Computed values

We ran r2SCAN+rVV10 on a surface Si atom (bonded to 3 N, and to O of the adsorbate; 0.3 Å below the adsorbate-free surface's top heavy atom) beside intact adsorbed H2O2 on bare β-Si3N4(0001) (coverage 0.67 per nm²) (remark: the surface is metastable, as it has a lower form; at best metastable, as a reacted form is lower) and found that its minimum bond distance r_min(Si–N) is 1.62 Å, its longest Si-N bond distance is 1.77 Å and its bond length between surface Si and adsorbate O is 1.81 Å.